## LaRhBN (P4/nmm), (001) surface, 14.9 Å film
PET-OMAD-S (machine-learned potential) results
surface energy per unit area: 0.6 J/m^2

## Ag2CuAl4 (010) surface (Imm2, no. 44), 7.7 Å thick
DFT (PBEsol) results
remark: doubtful: the cells may differ in a second way, such as a distortion that only some of them made, so their differences needn't come from the stated change
WF: 4.5 eV

## HfTi7C4N4 (R3m), Bi substituting for Ti (site 6 of 7), 14.3% Bi
revTPSS results
remark: doubtful
DOS within ~0.4 eV of EF: 0.199 states/eV per atom

## cotunnite-type MnF2 (Pnma)
r2SCAN meta-GGA results
remark: not the ground state
largest single-site spin moment (m_max): 4.476 μB
measured: MnF2 (rutile, P42/mnm): ordered moment = 5 μB (for Mn)

## HfZrRuRh (110) surface (F-43m, no. 216), 4.6 Å thick
HLE17 results
WF: 4.3 eV

## Co4NiCu (R3, no. 146), neutral nickel antisite on the cobalt site (Ni_{Co}) (next to 8 Co, 2 Cu and 2 Ni), relative to the pure elements, supercell of 24 atoms
HSE06 hybrid DFT results
remark: doubtful: it includes the strain energy of another functional's geometry
formation energy E_f: -0.2 eV

## Ta2O5 (tantalum(V) oxide) (Cmmm, no. 65), substitutional erbium on the tantalum site (Er_{Ta}), substitution level 1/12
HSE06 hybrid DFT results
calculated gap between the highest occupied and lowest unoccupied levels: 0.000 eV
cell spin magnetic moment: 5 μB
largest single-site spin moment (m_max): 3.338 μB

## TaW5Mo2 (Pbam, no. 55), neutral tungsten antisite on the tantalum site (W_{Ta}), calculated in a cell of 32 atoms
r2SCAN+SOC results
DOS within ~0.4 eV of EF: 0.407 states/eV per atom

## TaIrCo4 (F-43m, no. 216), neutral missing cobalt atom (v_{Co}), calculated in a cell of 24 atoms
DFT (PBEsol) results
DOS within ~0.4 eV of EF: 1.277 states/eV per atom
near-EF spin polarization: -47.53 %
cell spin magnetic moment: 20.47 μB
largest single-site spin moment (m_max): 1.417 μB

## InSb (indium(III) antimonide), substitutional ruthenium on the indium site (Ru_{In}), substitution level 1/16
r2SCAN meta-GGA results
calculated gap between the highest occupied and lowest unoccupied levels: 0.000 eV

## TiTa6Nb2 (11-20) surface (P-3m1, no. 164), 9.2 Å thick
HSE06 hybrid DFT results
WF: 4.9 eV

## Mn3Al2B2 (Cmmm), (100) surface, 4.3 Å film
DFT (PBEsol) results
WF: 4.3 eV

## Ba2CaF6 (Immm), (010) surface, 8.9 Å film
DFT (PBEsol) results
calculated bandgap: 3.2 eV

## ordered Hf0.25Zr0.5Ti0.25N (I-4m2, no. 119), neutral zirconium antisite on the titanium site (Zr_{Ti}), calculated in a cell of 32 atoms
TM results
DOS within ~0.4 eV of EF: 0.372 states/eV per atom

## TeS (C2, no. 5)
optB88-vdW results
mean atomic volume: 29 Å3/atom

## LaRuFeP2 (I-4m2, no. 119)
MACE-MPA-0 (machine-learned potential) results
mean atomic volume: 17 Å3/atom

## La3RuSn (P21/m, no. 11)
DFT (PBEsol) results
shortest interatomic distance: 2.682 Å

## CaPtAl (Pnma)
WC results
DOS within ~0.4 eV of EF: 0.508 states/eV per atom

## FePt3 (P4/mmm, no. 123)
DFT (PBEsol) results
a-axis length: 3.869 Å
lattice parameter c: 3.827 Å

## Hf2TiGeO8 (Pmmm, no. 47)
AM05 results
calculated largest spacing between adjacent energy levels near the Fermi level: 1.571 eV
calculated gap between the highest occupied and lowest unoccupied levels: 1.571 eV

## FePt2Au (110) surface (P4/mmm, no. 123), 3.9 Å thick
DFT-LDA results
net spin moment: 1.0 μB/atom

## MnPtGe (P-6m2)
r2SCAN meta-GGA results
mean atomic volume: 15 Å3/atom

## LaAgAl4Ge2 (R-3m, no. 166), neutral missing germanium atom (v_{Ge}), calculated in a cell of 32 atoms
rev-vdW-DF2 results
DOS within ~0.4 eV of EF: 0.292 states/eV per atom

## Ti2VC (P63/mmc, no. 194), neutral missing carbon atom (Va_{C}), relative to the pure elements, supercell of 32 atoms
DFT (PBEsol) results
remark: doubtful: the cells may differ in a second way, such as a distortion that only some of them made, so their differences needn't come from the stated change
formation energy E_f: 1.8 eV

## Sr3PdSn3Bi2 (P31m, no. 157)
r2SCAN meta-GGA results
DOS within ~0.4 eV of EF: 0.451 states/eV per atom

## ordered Sc0.375In0.375Ga0.25N (P2/m, no. 10), substitutional tin on the gallium site (Sn_{Ga}) (site 2 of 2), substitution level 1/4
DFT (PBEsol) results
ΔE_sub: 1.3 eV

## VCo3Si5 (I-4m2, no. 119), substitutional platinum on the cobalt site (Pt_{Co}) (next to 8 Si), substitution level 1/12
r2SCAN meta-GGA results
DOS within ~0.4 eV of EF: 0.298 states/eV per atom

## PtAgF6 (P-31c)
HSE06 hybrid DFT results
DOS within ~0.4 eV of EF: 0.586 states/eV per atom

## Si2Te (Cmcm, no. 63), two-dimensional structure, 1L
rVV10 results
cleavage energy Ecl: 0.4 J/m^2

## Rb2LiMnH6 (P-3m1)
HSE06 hybrid DFT results
mean atomic volume: 15 Å3/atom

## Cd3HgBeSTe4 (Pm)
PET-OMAD-S (machine-learned potential) results
E_f: -0.3 eV per atom

## MgZrTiO5 (Cmc21, no. 36)
HSE06 hybrid DFT results
a-axis length: 3.806 Å
b: 10.03 Å
lattice parameter c: 10.31 Å